Relaxed structures from a DFT study of these cases:
- a C vacancy with added 4 H near the interface of SiO2 on the polar faces of 4H-SiC
- a C vacancy near the interface of SiO2 on the polar faces of 4H-SiC

They can include metastable forms and reference structures, such as a clean host or a free molecule. Learned potentials proposed many of the starting structures, and made any amorphous part.

A periodic cell (C90H12O63Si120), relaxed in HSE06:
285
Lattice="11.0972 0 0 -0.4268 11.089 0 -0.8096 0.6209 25.9901" pbc="T T T"
C 4.062 4.635 0.504
C 4.936 1.635 0.646
C 3.171 7.625 0.626
C 7.967 1.045 0.729
C 0.971 5.3 0.722
C 6.159 6.863 0.699
C 8.277 9.029 0.702
C 10.853 0.111 0.767
C 1.888 2.381 0.758
C 10.016 3.051 0.791
C 7.035 3.891 0.775
C 9.187 6.068 0.804
C 0.184 8.289 0.804
C 5.308 9.816 0.779
C 2.32 10.56 0.757
Si 3.629 2.898 1.23
Si 2.754 5.853 1.168
Si 6.6 2.175 1.345
Si 5.739 5.13 1.29
Si 7.856 7.321 1.349
Si 4.879 8.085 1.328
Si 1.896 8.818 1.34
Si 7.038 10.325 1.268
Si 1.461 0.661 1.378
Si 0.608 3.578 1.383
Si 8.74 4.321 1.387
Si -0.224 6.584 1.436
Si 9.984 9.498 1.378
Si 4.037 11.042 1.356
Si 9.637 1.363 1.496
C 2.753 5.846 3.116
C 6.6 2.151 3.228
C 3.622 2.899 3.153
C 5.732 5.113 3.187
C 7.879 7.319 3.231
C 4.883 8.069 3.209
C 1.906 8.804 3.225
C 7.04 10.31 3.184
C 4.038 11.033 3.232
C 1.471 0.667 3.255
C 9.608 1.385 3.328
C 0.619 3.608 3.257
C 8.739 4.36 3.256
C -0.219 6.572 3.287
C 10.003 9.52 3.258
Si 6.177 0.426 3.845
Si 3.187 1.177 3.841
Si 5.314 3.389 3.827
Si 2.34 4.13 3.805
Si 7.44 5.595 3.85
Si 4.451 6.339 3.817
Si 1.499 7.072 3.845
Si 6.595 8.571 3.831
Si 3.609 9.3 3.849
Si 0.216 1.895 3.916
Si 8.309 2.634 3.874
Si 10.448 4.844 3.887
Si 9.584 7.804 3.886
Si 0.622 10.026 3.876
Si 8.729 10.749 3.896
C 6.177 0.414 5.732
C 3.188 1.172 5.738
C 8.316 2.635 5.746
C 5.318 3.382 5.722
C 2.338 4.136 5.706
C 7.445 5.595 5.742
C 4.458 6.34 5.721
C 1.495 7.074 5.74
C 6.593 8.565 5.731
C 3.608 9.289 5.735
C 0.209 1.897 5.79
C 10.446 4.851 5.764
C 9.587 7.808 5.767
C 0.626 10.03 5.771
C 8.728 10.755 5.776
Si 6.609 2.142 6.328
Si 3.603 2.907 6.337
Si 4.038 11.007 6.343
Si 1.49 0.669 6.398
Si 9.587 1.396 6.379
Si 0.643 3.631 6.372
Si 8.733 4.362 6.366
Si 5.733 5.108 6.356
Si 2.764 5.845 6.373
Si -0.213 6.579 6.366
Si 7.867 7.327 6.36
Si 4.888 8.063 6.364
Si 1.911 8.796 6.382
Si 10.014 9.532 6.396
Si 7.018 10.278 6.391
C 6.615 2.133 8.195
C 3.599 2.907 8.216
C 0.651 3.632 8.25
C 8.736 4.357 8.243
C 5.729 5.106 8.244
C -0.209 6.584 8.241
C 7.864 7.333 8.235
C 4.035 10.996 8.225
C 1.492 0.674 8.292
C 9.586 1.393 8.252
C 2.761 5.842 8.271
C 4.89 8.062 8.26
C 1.913 8.797 8.272
C 10.016 9.539 8.28
C 7.016 10.284 8.287
Si 4.889 1.656 8.7
Si 10.047 3.109 8.845
Si 6.998 3.85 8.832
Si 9.165 6.114 8.822
Si 7.881 0.925 8.912
Si 1.921 2.41 8.919
Si 4.031 4.605 8.912
Si 1.055 5.349 8.906
Si 6.166 6.827 8.888
Si 3.191 7.564 8.912
Si 0.203 8.303 8.897
Si 8.3 9.048 8.902
Si 5.308 9.784 8.917
Si 2.345 10.522 8.91
Si -0.653 11.27 8.907
H 4.873 1.685 10.154
C 10.059 3.098 10.706
C 6.996 3.829 10.687
C 9.164 6.119 10.671
C 7.908 0.93 10.825
C 1.912 2.431 10.828
C 4.02 4.618 10.822
C 1.05 5.349 10.815
C 6.169 6.815 10.785
C 3.192 7.567 10.819
C 0.195 8.295 10.786
C 8.299 9.046 10.795
C 5.305 9.766 10.824
C 2.343 10.509 10.801
C -0.646 11.276 10.798
Si 8.74 4.353 11.099
Si 1.496 0.681 11.406
Si 5.769 5.075 11.39
Si -0.257 6.565 11.393
Si 7.884 7.297 11.385
Si 1.897 8.792 11.419
Si 10.02 9.546 11.392
Si 7.022 10.283 11.437
H 5.602 0.981 11.516
Si 9.613 1.427 11.454
Si 0.603 3.632 11.455
Si 2.756 5.851 11.455
Si 4.902 8.043 11.464
H 3.944 1.377 11.566
Si 6.703 2.181 11.587
H 5.117 2.613 11.565
Si 3.545 2.969 11.641
Si 4.01 10.912 11.61
C 8.744 4.328 12.825
C 1.497 0.681 13.267
C 5.822 5.068 13.276
C -0.281 6.536 13.292
C 7.905 7.266 13.278
C 1.883 8.794 13.297
C 10.023 9.559 13.26
C 7.025 10.277 13.328
C 9.602 1.451 13.432
C 0.567 3.631 13.41
C 2.78 5.858 13.364
C 4.92 8.043 13.409
C 6.677 2.179 13.5
C 4.021 10.932 13.507
C 3.561 2.953 13.577
Si 10.204 4.802 13.843
Si 7.648 5.434 13.795
Si 9.599 7.816 13.842
Si 8.395 2.888 13.929
Si 4.554 6.288 13.926
Si 1.421 7.074 13.898
Si 0.625 10.047 13.884
Si 8.738 10.773 13.928
Si 6.186 0.411 14.015
Si 3.167 1.142 14.005
Si 0.239 1.874 13.992
Si 5.365 3.417 14.013
Si 6.666 8.52 13.956
Si 2.227 4.214 14.091
Si 3.554 9.186 14.078
C 8.758 4.433 15.146
H 1.262 7.143 15.346
O 9.54 7.942 15.473
O 0.662 10.214 15.529
O 6.08 0.393 15.63
O 2.945 1.015 15.632
O 5.543 3.653 15.637
O 4.773 6.161 15.559
O 6.991 8.555 15.586
O 8.736 10.505 15.558
O 0.429 1.659 15.653
O 1.919 4.527 15.69
O 3.306 8.891 15.681
Si 8.484 8.996 16.123
Si 1.514 0.538 16.233
H 8.754 4.492 16.23
Si 5.165 4.932 16.547
H 10.405 1.802 17.099
Si 2.365 5.139 17.127
O 2.411 6.75 17.146
Si 6.221 0.738 17.183
Si 3.061 8.235 17.152
O 7.449 1.768 17.342
O 3.847 4.566 17.405
O 6.23 5.314 17.693
O 8.73 8.936 17.693
O 4.886 1.464 17.759
O 4.522 8.181 17.825
O 1.195 11.492 17.834
O 6.058 10.407 17.924
O 10.021 1.573 17.953
O 2.076 9.107 18.092
Si 8.605 2.165 18.394
O 1.485 4.577 18.359
O 8.693 3.788 18.517
O 8.931 6.481 18.725
Si 5.558 9.063 18.679
Si 8.373 7.988 18.947
Si 1.464 10.329 18.956
O 6.765 8.07 19.077
Si 4.545 2.216 19.156
O 2.983 2.597 19.292
Si 5.858 5.045 19.285
O 5.465 3.49 19.428
Si 8.68 5.075 19.499
Si 1.877 3.697 19.674
O 0.055 10.024 19.669
O 8.18 1.464 19.788
H 4.808 5.93 19.781
O 4.828 9.54 20.023
O 0.526 2.992 20.217
O 7.21 5.226 20.157
O 2.493 10.678 20.178
O 4.96 1.158 20.294
O 9.038 8.601 20.269
O 9.782 4.848 20.65
Si 4.042 10.768 20.688
Si 10.081 9.692 20.827
O 2.433 4.646 20.893
Si 8.67 1.167 21.289
Si -0.521 3.598 21.307
O 9.242 10.98 21.326
O 9.531 2.466 21.75
O 1.055 6.697 21.761
O -0.244 9.014 22.077
O 7.344 0.938 22.207
Si 1.651 5.247 22.183
O 4.506 10.69 22.238
O 0.406 4.225 22.5
Si 0.196 7.634 22.762
Si 5.622 11.533 23.07
O 9.973 6.789 23.215
O 2.531 5.507 23.515
O 5.232 1.581 23.844
O 1.147 7.92 24.045
O 8.833 4.461 24.118
O 4.109 3.703 24.228
O 9.766 2.034 24.333
O 5.077 5.995 24.315
O 3.936 8.185 24.275
O 6.676 8.251 24.288
O 2.381 10.116 24.338
O 8.712 10.38 24.347
O 6.167 10.656 24.3
O 0.001 11.249 24.34
O 2.63 1.581 24.37
Si 9.592 5.876 24.483
Si 3.68 5.178 24.61
Si 4.079 2.208 24.754
Si 5.32 7.517 24.823
Si 2.441 8.563 24.768
Si 7.316 9.676 24.839
Si 1.501 11.322 24.907
Si 9.635 11.629 24.897
Si 8.801 3.122 25.059
O 7.454 2.141 25.345
O -0.098 5.669 25.302
O 8.555 6.765 25.363
H 0.996 3.01 25.655
H 6.257 4.501 25.671
H -0.649 8.865 25.7
H 4.47 10.446 25.677

A periodic cell (C90H12O63Si120, charge +1, net moment 1 μB), relaxed in HSE06:
285
Lattice="11.0972 0 0 -0.4268 11.089 0 -0.8096 0.6209 25.9901" pbc="T T T"
C 4.069 4.638 0.502
C 4.942 1.637 0.645
C 3.178 7.628 0.623
C 7.975 1.048 0.726
C 0.979 5.303 0.718
C 6.166 6.866 0.697
C 8.285 9.032 0.7
C 10.862 0.113 0.764
C 1.897 2.383 0.756
C 10.023 3.053 0.788
C 7.043 3.893 0.773
C 9.195 6.071 0.802
C 0.193 8.292 0.802
C 5.316 9.819 0.779
C 2.328 10.563 0.756
Si 3.637 2.901 1.224
Si 2.762 5.856 1.16
Si 6.607 2.177 1.338
Si 5.746 5.133 1.282
Si 7.864 7.324 1.342
Si 4.886 8.087 1.323
Si 1.905 8.821 1.336
Si 7.046 10.327 1.261
Si 1.469 0.663 1.373
Si 0.616 3.581 1.375
Si 8.748 4.323 1.379
Si -0.215 6.588 1.429
Si 9.992 9.501 1.371
Si 4.044 11.045 1.352
Si 9.646 1.364 1.489
C 2.762 5.849 3.115
C 6.609 2.154 3.227
C 3.631 2.902 3.153
C 5.74 5.116 3.186
C 7.887 7.323 3.229
C 4.891 8.073 3.21
C 1.916 8.808 3.226
C 7.048 10.313 3.183
C 4.048 11.037 3.233
C 1.48 0.669 3.253
C 9.618 1.387 3.324
C 0.629 3.61 3.253
C 8.749 4.364 3.253
C -0.209 6.576 3.285
C 10.012 9.523 3.256
Si 6.186 0.428 3.839
Si 3.196 1.18 3.836
Si 5.323 3.392 3.818
Si 2.35 4.134 3.796
Si 7.449 5.599 3.838
Si 4.46 6.343 3.81
Si 1.51 7.076 3.839
Si 6.603 8.575 3.824
Si 3.618 9.305 3.847
Si 0.226 1.897 3.907
Si 8.32 2.636 3.861
Si 10.46 4.848 3.874
Si 9.593 7.807 3.878
Si 0.631 10.028 3.87
Si 8.738 10.751 3.888
C 6.187 0.418 5.735
C 3.198 1.175 5.739
C 8.33 2.639 5.738
C 5.329 3.385 5.722
C 2.349 4.139 5.703
C 7.455 5.599 5.738
C 4.467 6.344 5.723
C 1.508 7.078 5.74
C 6.602 8.569 5.731
C 3.62 9.297 5.742
C 0.219 1.899 5.786
C 10.462 4.856 5.756
C 9.596 7.81 5.765
C 0.635 10.032 5.769
C 8.737 10.756 5.773
Si 6.625 2.144 6.31
Si 3.61 2.909 6.329
Si 8.752 4.367 6.332
Si 5.742 5.113 6.339
Si 4.048 11.016 6.346
Si 1.499 0.67 6.391
Si 9.599 1.395 6.367
Si 0.656 3.632 6.36
Si 2.774 5.848 6.368
Si -0.201 6.585 6.356
Si 7.876 7.333 6.351
Si 4.898 8.068 6.361
Si 1.921 8.801 6.378
Si 10.024 9.534 6.389
Si 7.029 10.281 6.386
C 9.597 1.391 8.247
C 6.644 2.15 8.19
C 3.604 2.909 8.214
C 0.663 3.633 8.243
C 8.775 4.368 8.228
C -0.196 6.589 8.237
C 7.87 7.336 8.233
C 4.05 11.01 8.244
C 1.5 0.674 8.289
C 5.747 5.109 8.251
C 2.774 5.843 8.275
C 4.898 8.065 8.264
C 1.923 8.802 8.274
C 10.023 9.538 8.277
C 7.025 10.289 8.29
Si 4.903 1.673 8.702
Si 7.059 3.883 8.716
Si 10.071 3.098 8.828
Si 9.181 6.131 8.808
Si 7.899 0.923 8.912
Si 1.925 2.407 8.914
Si 4.034 4.6 8.91
Si 1.063 5.35 8.901
Si 6.173 6.836 8.891
Si 3.198 7.567 8.914
Si 0.212 8.307 8.892
Si 8.308 9.05 8.899
Si 5.319 9.786 8.92
Si 2.351 10.527 8.91
Si -0.642 11.265 8.902
H 4.959 1.873 10.156
H 6.078 3.218 10.179
C 10.041 3.081 10.69
C 6.876 3.771 10.728
C 9.14 6.093 10.657
C 7.946 0.906 10.838
C 1.869 2.428 10.826
C 4.019 4.588 10.837
C 1.041 5.343 10.811
C 6.161 6.805 10.793
C 3.19 7.558 10.823
C 0.187 8.284 10.782
C 8.299 9.03 10.795
C 5.317 9.76 10.828
C 2.334 10.508 10.802
C -0.638 11.261 10.795
Si 8.75 4.327 11.069
Si 1.489 0.675 11.41
Si 5.716 5.106 11.449
Si -0.267 6.557 11.386
Si 7.876 7.288 11.389
Si 1.889 8.785 11.423
Si 10.018 9.535 11.394
Si 7.029 10.262 11.448
H 5.583 1.128 11.485
Si 9.636 1.404 11.461
H 4.059 1.54 11.519
Si 0.583 3.631 11.453
Si 2.742 5.843 11.466
Si 4.895 8.042 11.477
Si 4.002 10.889 11.585
Si 6.77 2.072 11.695
Si 3.474 2.961 11.654
C 8.674 4.306 12.794
C 1.485 0.679 13.267
C 5.797 5.075 13.309
C -0.303 6.529 13.278
C 7.893 7.259 13.277
C 1.867 8.792 13.297
C 10.013 9.554 13.26
C 7.015 10.272 13.336
C 9.593 1.446 13.437
C 0.542 3.629 13.401
C 2.762 5.859 13.372
C 4.907 8.045 13.416
C 4.011 10.947 13.484
C 6.661 2.169 13.558
C 3.538 2.956 13.587
Si 10.176 4.798 13.806
Si 7.625 5.436 13.797
Si 9.585 7.812 13.844
Si 8.385 2.882 13.948
Si 1.399 7.073 13.9
Si 0.612 10.046 13.889
Si 8.73 10.764 13.939
Si 6.166 0.387 14.046
Si 3.151 1.14 14.011
Si 0.23 1.871 13.998
Si 5.335 3.42 14.038
Si 4.527 6.299 13.955
Si 6.655 8.513 13.966
Si 2.199 4.22 14.104
Si 3.537 9.19 14.078
C 8.753 4.441 15.12
H 1.227 7.143 15.346
O 9.529 7.933 15.472
O 0.646 10.216 15.53
O 2.938 1.002 15.632
O 4.752 6.17 15.578
O 6.984 8.543 15.589
O 8.728 10.494 15.564
O 0.429 1.665 15.653
O 5.522 3.661 15.653
O 1.879 4.536 15.694
O 3.29 8.893 15.677
O 5.621 11.442 15.65
Si 8.476 8.985 16.136
Si 1.504 0.536 16.244
H 8.777 4.512 16.203
Si 5.139 4.938 16.572
H 10.402 1.824 17.108
Si 2.332 5.144 17.137
O 2.388 6.756 17.137
Si 6.21 0.723 17.203
Si 3.048 8.237 17.157
O 7.445 1.75 17.328
O 3.813 4.565 17.405
O 6.205 5.317 17.711
O 8.718 8.923 17.701
O 4.878 1.46 17.765
O 4.513 8.178 17.819
O 1.185 11.494 17.839
O 6.053 10.396 17.944
O 10.012 1.573 17.952
O 2.067 9.115 18.089
Si 8.593 2.162 18.391
O 1.458 4.577 18.367
O 8.672 3.786 18.501
O 8.915 6.473 18.724
Si 5.543 9.051 18.693
Si 8.359 7.977 18.96
Si 1.45 10.328 18.965
O 6.751 8.059 19.088
Si 4.53 2.209 19.164
O 2.969 2.593 19.283
Si 5.846 5.04 19.309
O 5.449 3.484 19.433
Si 8.671 5.064 19.498
Si 1.863 3.69 19.678
O 0.036 10.017 19.66
O 8.167 1.463 19.784
H 4.798 5.924 19.809
O 4.798 9.524 20.028
O 0.519 2.978 20.224
O 7.205 5.213 20.167
O 2.473 10.674 20.189
O 4.942 1.148 20.298
O 9.027 8.591 20.278
O 9.779 4.836 20.64
Si 4.024 10.759 20.698
Si 10.07 9.687 20.828
O 2.427 4.639 20.892
Si 8.661 1.164 21.286
Si -0.528 3.591 21.309
O 9.232 10.977 21.321
O 9.519 2.462 21.752
O 1.058 6.697 21.759
O -0.242 9.016 22.074
O 7.335 0.93 22.202
Si 1.646 5.244 22.182
O 4.498 10.682 22.244
O 0.398 4.226 22.499
Si 0.201 7.637 22.758
Si 5.619 11.527 23.07
O 9.979 6.793 23.212
O 2.53 5.502 23.514
O 5.234 1.577 23.846
O 1.153 7.924 24.043
O 8.836 4.466 24.118
O 4.121 3.705 24.229
O 9.774 2.038 24.331
O 5.082 5.997 24.313
O 3.943 8.188 24.273
O 6.686 8.25 24.287
O 2.391 10.121 24.338
O 8.717 10.383 24.345
O 6.169 10.654 24.301
O 0.008 11.248 24.339
O 2.632 1.588 24.371
Si 9.599 5.88 24.479
Si 3.685 5.18 24.603
Si 4.083 2.21 24.75
Si 5.326 7.519 24.818
Si 2.448 8.567 24.761
Si 7.323 9.676 24.834
Si 1.507 11.325 24.902
Si 9.642 11.631 24.891
Si 8.807 3.125 25.053
O 7.46 2.143 25.343
O -0.091 5.668 25.3
O 8.567 6.772 25.363
H 1.005 3.011 25.652
H 6.263 4.504 25.668
H -0.637 8.868 25.698
H 4.476 10.448 25.677

A periodic cell (C90H12O63Si120, charge -1, net moment 1 μB), relaxed in HSE06:
285
Lattice="11.0972 0 0 -0.4268 11.089 0 -0.8096 0.6209 25.9901" pbc="T T T"
C 4.063 4.639 0.5
C 4.937 1.64 0.645
C 3.171 7.633 0.627
C 7.969 1.054 0.731
C 0.974 5.303 0.725
C 6.163 6.867 0.697
C 8.279 9.034 0.701
C 10.855 0.115 0.765
C 1.892 2.387 0.754
C 10.015 3.059 0.787
C 7.033 3.898 0.777
C 9.186 6.072 0.806
C 0.184 8.294 0.806
C 5.31 9.821 0.781
C 2.319 10.568 0.761
Si 3.63 2.904 1.23
Si 2.76 5.858 1.174
Si 6.598 2.181 1.35
Si 5.735 5.138 1.295
Si 4.883 8.087 1.334
Si 1.896 8.824 1.343
Si 7.041 10.33 1.276
Si 1.457 0.671 1.382
Si 0.609 3.577 1.388
Si 8.739 4.325 1.388
Si -0.223 6.589 1.439
Si 7.856 7.327 1.351
Si 9.983 9.505 1.381
Si 4.039 11.048 1.359
Si 9.644 1.368 1.5
C 2.755 5.846 3.119
C 6.598 2.152 3.228
C 3.621 2.901 3.155
C 5.731 5.116 3.19
C 7.878 7.32 3.233
C 4.883 8.072 3.213
C 1.907 8.804 3.226
C 7.041 10.309 3.188
C 4.04 11.036 3.232
C 1.472 0.667 3.257
C 9.607 1.388 3.33
C 0.62 3.61 3.258
C 8.74 4.36 3.256
C -0.221 6.575 3.288
C 10.003 9.524 3.261
Si 6.179 0.425 3.845
Si 3.187 1.176 3.843
Si 5.315 3.388 3.825
Si 2.338 4.131 3.805
Si 4.451 6.342 3.812
Si 1.5 7.07 3.845
Si 6.594 8.573 3.829
Si 0.215 1.895 3.908
Si 8.307 2.632 3.875
Si 10.45 4.845 3.886
Si 7.441 5.593 3.851
Si 9.585 7.804 3.886
Si 3.61 9.302 3.85
Si 0.625 10.026 3.878
Si 8.727 10.753 3.893
C 6.177 0.407 5.734
C 3.188 1.163 5.741
C 8.316 2.629 5.748
C 5.318 3.374 5.723
C 2.34 4.127 5.709
C 7.446 5.589 5.743
C 4.459 6.332 5.722
C 1.496 7.067 5.741
C 6.595 8.556 5.733
C 3.609 9.282 5.737
C 0.211 1.889 5.788
C 10.446 4.844 5.765
C 9.588 7.801 5.769
C 0.626 10.022 5.772
C 8.729 10.747 5.777
Si 6.609 2.136 6.328
Si 3.605 2.898 6.336
Si 4.037 11.001 6.344
Si 1.492 0.661 6.396
Si 9.588 1.39 6.376
Si 0.645 3.624 6.369
Si 8.733 4.356 6.365
Si 5.734 5.1 6.353
Si 2.764 5.839 6.371
Si -0.212 6.573 6.365
Si 7.869 7.321 6.359
Si 4.889 8.056 6.361
Si 1.911 8.791 6.381
Si 10.016 9.525 6.395
Si 7.019 10.272 6.389
C 6.615 2.131 8.198
C 3.598 2.905 8.221
C 8.737 4.354 8.247
C 5.73 5.104 8.246
C -0.209 6.582 8.244
C 7.864 7.331 8.239
C 4.035 10.994 8.23
C 1.492 0.671 8.295
C 9.586 1.391 8.253
C 0.652 3.628 8.251
C 2.762 5.839 8.272
C 4.89 8.06 8.261
C 1.913 8.794 8.275
C 10.016 9.537 8.283
C 7.017 10.281 8.288
Si 4.89 1.654 8.701
Si 10.048 3.107 8.843
Si 6.999 3.848 8.829
Si 9.166 6.112 8.821
Si 7.881 0.923 8.909
Si 1.921 2.407 8.917
Si 4.032 4.604 8.912
Si 1.056 5.347 8.902
Si 6.166 6.825 8.887
Si 3.192 7.562 8.91
Si 0.203 8.301 8.895
Si 8.3 9.047 8.901
Si 5.308 9.783 8.915
Si 2.345 10.519 8.907
Si -0.653 11.268 8.906
H 4.875 1.695 10.157
C 10.059 3.099 10.707
C 6.996 3.831 10.688
C 9.164 6.119 10.674
C 7.908 0.931 10.826
C 1.912 2.43 10.83
C 4.02 4.621 10.824
C 1.05 5.349 10.815
C 6.169 6.816 10.787
C 3.191 7.568 10.819
C 0.194 8.295 10.788
C 8.298 9.047 10.797
C 5.305 9.767 10.826
C 2.34 10.508 10.803
C -0.646 11.276 10.8
Si 8.74 4.353 11.097
Si 1.495 0.682 11.405
Si 5.768 5.076 11.389
Si -0.257 6.564 11.39
Si 7.883 7.298 11.383
Si 1.896 8.792 11.416
Si 10.019 9.546 11.39
Si 7.022 10.283 11.435
H 5.607 0.979 11.526
Si 9.614 1.427 11.451
Si 0.604 3.631 11.453
Si 2.757 5.851 11.453
Si 4.902 8.042 11.462
H 3.945 1.375 11.569
Si 6.702 2.18 11.584
H 5.117 2.615 11.576
Si 3.543 2.972 11.637
Si 4.009 10.914 11.606
C 8.744 4.326 12.826
C 1.498 0.678 13.27
C 5.822 5.067 13.279
C -0.281 6.534 13.292
C 7.906 7.264 13.28
C 1.883 8.791 13.298
C 10.024 9.557 13.262
C 7.025 10.275 13.329
C 9.602 1.45 13.434
C 0.567 3.629 13.412
C 2.78 5.856 13.365
C 4.92 8.041 13.411
C 6.678 2.178 13.502
C 4.021 10.931 13.507
C 3.562 2.95 13.578
Si 10.205 4.8 13.841
Si 7.648 5.432 13.794
Si 9.6 7.813 13.84
Si 8.395 2.886 13.928
Si 4.553 6.286 13.922
Si 1.421 7.071 13.896
Si 0.626 10.045 13.882
Si 8.738 10.772 13.926
Si 6.186 0.41 14.01
Si 3.168 1.14 14.003
Si 0.239 1.872 13.988
Si 5.365 3.415 14.01
Si 6.666 8.518 13.953
Si 2.228 4.212 14.087
Si 3.554 9.185 14.074
C 8.76 4.431 15.146
H 1.264 7.14 15.345
O 9.54 7.939 15.474
O 0.663 10.21 15.531
O 6.08 0.39 15.629
O 2.946 1.014 15.632
O 5.541 3.65 15.639
O 4.77 6.16 15.559
O 6.99 8.553 15.587
O 8.737 10.504 15.559
O 0.427 1.656 15.654
O 1.923 4.523 15.691
O 3.306 8.893 15.682
Si 8.484 8.994 16.119
Si 1.514 0.536 16.229
H 8.757 4.492 16.23
Si 5.164 4.931 16.544
H 10.392 1.787 17.083
Si 2.366 5.138 17.124
O 2.409 6.75 17.149
Si 3.061 8.234 17.149
Si 6.217 0.739 17.178
O 7.446 1.767 17.344
O 3.848 4.569 17.409
O 6.229 5.312 17.692
O 8.728 8.934 17.691
O 4.883 1.469 17.753
O 4.522 8.178 17.823
O 1.196 11.49 17.832
O 10.02 1.576 17.948
O 6.05 10.409 17.927
O 2.079 9.105 18.095
Si 8.604 2.164 18.394
O 1.484 4.578 18.357
O 8.688 3.786 18.521
O 8.926 6.481 18.727
Si 5.554 9.063 18.678
Si 8.371 7.989 18.946
Si 1.463 10.329 18.955
O 6.763 8.073 19.078
Si 4.542 2.216 19.152
O 2.98 2.597 19.291
Si 5.854 5.044 19.283
O 5.462 3.489 19.431
Si 8.677 5.074 19.503
Si 1.875 3.7 19.673
O 0.053 10.023 19.665
O 8.182 1.461 19.788
H 4.806 5.93 19.779
O 4.818 9.535 20.021
O 0.523 2.995 20.214
O 7.205 5.226 20.157
O 2.49 10.679 20.179
O 4.958 1.154 20.285
O 9.037 8.601 20.267
O 9.779 4.849 20.652
Si 4.04 10.767 20.691
Si 10.082 9.691 20.828
O 2.433 4.648 20.89
Si 8.669 1.166 21.292
Si -0.521 3.599 21.309
O 9.242 10.98 21.322
O 9.53 2.465 21.745
O 1.052 6.695 21.76
O -0.24 9.011 22.072
O 7.339 0.939 22.202
Si 1.654 5.248 22.187
O 4.51 10.69 22.235
O 0.41 4.222 22.497
Si 0.2 7.633 22.769
Si 5.621 11.537 23.077
O 9.975 6.793 23.216
O 2.535 5.506 23.512
O 5.223 1.586 23.834
O 1.158 7.923 24.04
O 8.844 4.463 24.109
O 4.116 3.708 24.22
O 9.758 2.035 24.329
O 5.075 6.005 24.305
O 3.938 8.197 24.274
O 6.675 8.26 24.28
O 2.377 10.124 24.334
O 8.709 10.386 24.337
O 6.168 10.662 24.3
O 0.001 11.256 24.337
O 2.629 1.588 24.366
Si 9.593 5.879 24.489
Si 3.684 5.181 24.616
Si 4.077 2.215 24.759
Si 5.32 7.524 24.826
Si 2.445 8.574 24.776
Si 7.318 9.68 24.844
Si 1.499 11.33 24.914
Si 9.634 11.632 24.901
Si 8.799 3.127 25.062
O 7.449 2.152 25.342
O -0.095 5.68 25.301
O 8.55 6.766 25.361
H 0.998 3.016 25.651
H 6.256 4.506 25.674
H -0.649 8.871 25.702
H 4.47 10.452 25.679
